Simulation summary

compound & space group & theory & calculated lowest direct bandgap [eV] \\
\hline
Cu2Ge2Te3 & R-3m & HSE06 & 1.15 \\